First-principles data

Crystal & Space group & System & Method & ΔE_sub [eV] \\
\hline
pyrite-type PdSe2 & - & Ge atom occupying a Pd lattice site (GePd), 1 in 8 & N12 & 0.76 \\
Bi2OS2 & Cmc21 & Sb substituting for Bi (3-fold site), 1 in 12 & DFT-r2SCAN & 0.23 \\